Computed values

Formula; Space group; System; Method; Remark; Result
beta-Si3N4; -; Si-site Pt (PtSi), net spin 1 μB at charge -1 and 0 μB at charge -2; HISS; "the spin is unsure; from an extrapolated curve; such barriers missed their lab check, and real ones can be far lower"; "ΔE_b for electron capture, q = -1 (classical, from potential energy curves along the configuration coordinate) 2.21 eV; classical thermal barrier for hole capture from the 1D configuration-coordinate model, starting charge state -2 2.01 eV"
amorphous InGaZnO4; -; "O atom (bonded to 1 In, 1 Ga and 1 Zn; 2.51 Å from the defect) at an O vacancy holding one H (charge -1; as H on metal; the missing O was bonded to 2 In, 1 Ga and 1 Zn; nearest metals Zn at 1.6 Å, Ga at 2.2 Å, In at 2.4 Å, Ga at 3.1 Å and In at 3.3 Å)"; LAK on r²SCAN geometries; "such values missed their lab check; a learned potential made the glass; metals trap two of the electrons, and in HSE06 such forms are almost never as stable as charge +1"; C_Q (e²qQ/h) of ¹⁷O 2.54 MHz
electron-impact dissociative attachment of MgF(OH) gas forming Mg(OH) and F⁻; -; -; r²SCAN-D4//ωB97X-D3(BJ); not checked against measurements; reaction threshold energy from thermochemistry at 0 K 2.62 eV
4H-SiC; -; Si-site Fe (FeSi), 4H polytype, charge +2, spin 1, on the hexagonal site of Si, about C3v symmetry, nucleus: C with 4 Si at 1.87 to 1.90 Å, 3.61 Å from the atom with the most spin, mean of 9 alike; r²SCAN on HSE06 geometries; "may be spin-contaminated; in a test radical the isotropic part was over 25% off the all-electron value"; "carbon-13 contact hyperfine coupling 0.66 MHz; axial component b of the carbon-13 hyperfine tensor (A∥ = a + 2b) 0.60 MHz"
amorphous SiO2 surface with an OH density of 4.1 nm⁻²; -; inhibitor layer of FC6H4NH2 (bound by FC6H4NH2 + OH* → C6H5NF* + H2O), 1.45 nm² cell; r²SCAN+rVV10; "this method missed its lab check on layers' densities and losses; one patch of a glass that a learned potential made; the full layer is unfavourable at 200 °C and 100 Pa; the slab has a lower form; this layer may not form"; saturation coverage, until sites run out or further molecules gain over 0.6 eV less than the first 3.4 molecules per nm²
clean W(110); -; "reaction Hf(MeCp)2Me(OMe) → C14H19HfO* + H* (by C-H scission; Hf(MeCp)2Me(OMe) = methoxo(methyl)bis(methylcyclopentadienyl)hafnium) at a full inhibitor layer of ethanol (bound by EtOH → C2H5O* + ½ H2; 6.7 per nm²), 1.48 nm² cell, gas at 10 Pa"; transition-state theory on rev-vdW-DF2//r²SCAN+rVV10; "not checked against measurements; a product has no bond to the surface, and might desorb; an unconfirmed saddle; assumes that the H is carried off; its electronic state is in doubt; the inhibitors move aside, over an unknown barrier; with estimated vibrations"; "log10 of the net rate per site in s⁻¹ at 150 °C, for this reaction in the absence of competing ones -30.1; log10 of the net rate per site in s⁻¹ at 250 °C, for this reaction in the absence of competing ones -25.2; log10 of the net rate per site in s⁻¹ at 350 °C, for this reaction in the absence of competing ones -21.8"
Ge–H oxidation in Ge(SiH3)2F–H (SiGe model cluster) by HO2⁻(aq); -; 3 further explicit waters, etchant at 1 mol/L, multistep oxidation; ωB97M-V/SMD//B3LYP-D4; "this method missed its lab check; probably too high, as this functional overestimates saddles with a long O-O bond"; electronic energy of the second transition state relative to the separated reactants (Ge-O forms, H-O forms, Ge-H breaks, O-O breaks and H transfer) 46.4 kJ/mol
*OSiO → *SiO + *O on the Co/Si-terminated CoSi(100) facet; -; -; harmonic transition-state theory on RPBE//rev-vdW-DF2; -; "log10(k_1/s⁻¹), forward step, T = 200 °C 2.9; log10(k_1/s⁻¹), forward step, T = 300 °C 4.6; log10(k_1/s⁻¹), forward step, T = 400 °C 5.9; log10 of the backward rate constant in site⁻¹ s⁻¹ at 300 °C and unit coverages 10.1"
the aqueous conversion of [Ge(C3H3O4)(OH)3] (tetrahedral, singlet, ligand bound by 1 carboxyl O, protonated at carboxyl O) to [Ge(C3H2O4)(OH)2(H2O)] (trigonal bipyramidal, singlet, ligand bound by 2 carboxyl O); -; "balanced by liquid water; ligand, in any protonation state: malonate"; LC-ωPBE-D3(BJ)/SMD//B3LYP-D4 with no outer waters; not checked against measurements; standard free energy change ΔG° at 25 °C 13.9 kJ/mol
gaseous Mo(Me-amd); -; name: (N,N'-dimethylacetamidinato)molybdenum; ωB97X-D3(BJ); -; zero-point energy 3.571 eV
single molybdenum adatom on molybdenum (110) with chromium on a quarter of the top-layer lattice sites; -; -; transition-state theory on r²SCAN+rVV10 with PBEsol's prefactor; "not checked against measurements; the added element's arrangement is assumed; the prefactor is assumed, and may be tenfold off"; "surface exchange rate per path for the adatom at 25 °C 3.3e-23 s⁻¹; surface exchange rate per path for the adatom at 100 °C 3.3e-16 s⁻¹; surface exchange rate per path for the adatom at 250 °C 3e-08 s⁻¹; surface exchange rate per path for the adatom at 400 °C 0.00080 s⁻¹"
a Si dangling bond (backed by three N) near the interface of Si3N4 on the polar faces of Al0.25Ga0.75N; -; 1.0 Å into the amorphous Si3N4 from interface 2, the N face, (000-1), of Al0.25Ga0.75N against Si3N4, total charge 0, reaction: Si• + H2O → Si-OH + H; HSE06; "one path at one site in one model; the released atom ends up bonded, not free; not checked against measurements"; "forward activation energy 1.21 eV; activation energy for the reverse reaction, E_a,r 0.79 eV; energy of the final state relative to the initial state 0.42 eV"
the aqueous cleavage of the Si-Ge bond of Si(GeH3)(OH)2-GeH3 (a cluster model of SiGe) by acid hydrolysis with H3O⁺; -; 3 further explicit waters, etchant at 1 mol/L, direct path with no adduct; ωB97M-V/C-PCM//B3LYP-D4; "this method missed its lab check; probably too high, as the hydronium must stay beside the bond"; "G(reactant complex) − G(separated reactants) at 25 °C 38.5 kJ/mol; first-step Gibbs energy barrier relative to the infinitely separated reactants (Si–O bond making, Si–Ge bond breaking and H transfer, 25 °C) 150.5 kJ/mol; ΔG of the intermediate vs. separated reactants (bond broken, new group bound to the center, 25 °C) 128.7 kJ/mol; relative Gibbs energy of the post-reaction complex (25 °C, separated reactants as zero) -36.6 kJ/mol"
loss of one I atom from adsorbed CH3I to the surface, forming CH3* and I*, on Si-terminated CoSi2(111); -; -; harmonic transition-state theory on RPBE//rev-vdW-DF2; the reactant is unbound in this method, so this means little; "log10(k_1/s⁻¹), forward step, T = 200 °C 5.3; log10(k_1/s⁻¹), forward step, T = 300 °C 6.6; log10(k_1/s⁻¹), forward step, T = 400 °C 7.6"
gas-phase reaction SiH(NMe2)3 + H2O → SiH(NMe2)2(OH) + HNMe2; -; -; transition-state theory on PBE0-D3(BJ); "not checked against measurements; the barrier from the reactants' complex may be much higher"; "log10 k_eff (s⁻¹) per molecule at 100 Pa co-reactant pressure and 200 °C -5.1; log10 k_eff (s⁻¹) per molecule at 100 Pa co-reactant pressure and 300 °C -3.9; log10 k_eff (s⁻¹) per molecule at 100 Pa co-reactant pressure and 400 °C -3.0"
clean β-Ga2O3(010); -; reaction GaCl3* + NH3(g) → GaCl3(NH3)* at a top Ga atom (originally bonded to 3 O), 1.37 nm² cell; rev-vdW-DF2//r²SCAN+rVV10; "not checked against measurements; a state may be metastable; the surface is metastable, as it has a lower form"; ligand-uptake reaction energy -0.83 eV
the reaction AlH2Cl* → AlHCl* + H* on Cu(111); -; -; harmonic transition-state theory on rev-vdW-DF2; this method missed its lab check on barriers; "log10(k_1/s⁻¹), forward step, T = 200 °C 12.8; log10(k_1/s⁻¹), forward step, T = 300 °C 12.8; log10(k_1/s⁻¹), forward step, T = 400 °C 12.8; log10 of the backward rate constant in site⁻¹ s⁻¹ at 300 °C and unit coverages 11.6; reactive sticking coefficient at 300 °C (log10) 0.0"
Ge substituting for Ga, with H added, near the a-HfO2/a-InGa3Zn2O8 interface; -; 3.3 Å into the amorphous InGa3Zn2O8 from interface 1; HSE06; "one site in one model; includes a wider rearrangement of the stack; not checked against measurements"; "E_b (positive if bound) vs. interstitial H 4.9 Å into amorphous InGa3Zn2O8, E_F at the valence band maximum of amorphous InGa3Zn2O8 -0.19 eV; H dissociation energy to interstitial H 4.9 Å into a-InGa3Zn2O8, E_F at mid-gap of a-InGa3Zn2O8 -0.19 eV; binding energy (positive if bound) relative to interstitial H 4.9 Å into the amorphous InGa3Zn2O8, Fermi level at the CBM of amorphous InGa3Zn2O8 -0.19 eV"
Zr(0001)/w-Al0.67Sc0.33N(0001)/Zr(0001) junction in short circuit; -; 8 cation planes thick, ordered alloy with zigzag chains of the rarer cation, hcp Zr strained to fit the film, single domain; PBEsol on r²SCAN+rVV10 geometries; "the same calculation in HSE06 missed its lab check; an interface reacted; a band edge may be pinned at the Fermi level"; "n-type Schottky barrier with polarisation pointing away from the interface 0.16 eV; electron SBH at the interface on the head side of the polarization vector 0.22 eV; p-type Schottky barrier with polarisation pointing away from the interface 2.58 eV; φ_Bp at the interface where P points from the film into the electrode 2.53 eV"
RuAl; Pm-3m; free-standing 1.04 nm thick (100) film, 7 atomic layers, both faces Al-terminated, with 5.6 N atoms/nm² adsorbed in an ordered layer on the top face; r²SCAN; -; "relaxed interlayer distance between layers 1 and 2 from the top 1.269 Å; relaxed interlayer distance between layers 2 and 3 from the top 1.592 Å; relaxed interlayer distance between layers 3 and 4 from the top 1.431 Å"
polar orthorhombic (Pca21) ZrO2 with Sb on 6.25% of the cation sites and compensating vacancies on 1.56% of the O sites; -; stress-free, one quasi-random Zr30Sb2O63 cell, uniform polarization reversal with the polar and spacer layers swapping roles; LDA; not checked against measurements; "polarization switching barrier 43.1 meV per formula unit; energy difference between the reversed and initial states at fixed dopant positions 24.8 meV per formula unit; switched charge density along c divided by two (P_s) 48.8 μC/cm2"
gas-phase pre-insertion complex of AlH(CH3)2 and SiCl2 leading to Al(SiHCl2)(CH3)2; -; singlet; ωB97X-D3(BJ); -; "r_Al–H (bond cleaved in the reaction) 1.58 Å; Al-H MBO (bond broken on reaction) 0.96; Al–Si separation for the bond created by the reaction 2.98 Å; Al–Si Mayer BO (bond made in the reaction) 0.09; Si–H separation for the bond created by the reaction 3.95 Å; Si–H Mayer BO (bond made in the reaction) 0.00"
reaction Ru(chd)(CO)2* → Ru(CO)2* + chd* on Ru(10-15); -; chd: 1,3-cyclohexadiene; r²SCAN+rVV10//rev-vdW-DF2; this method puts whole depositions too far uphill; reaction energy relative to isolated adsorbed species, without coadsorbate interactions -0.23 eV
potassium–rhenium neutral-atom pair in isolation; -; lowest electronic state found, spin-unrestricted; scalar-relativistic r²SCAN; -; "number of unpaired electrons (n_α − n_β) at r = 0.3 Å 0.00; number of unpaired electrons (n_α − n_β) at r = 0.35 Å 0.00; number of unpaired electrons (n_α − n_β) at r = 0.4 Å 0.00; number of unpaired electrons (n_α − n_β) at r = 0.45 Å 0.00; number of unpaired electrons (n_α − n_β) at r = 0.5 Å 0.00; number of unpaired electrons (n_α − n_β) at r = 0.6 Å 0.00"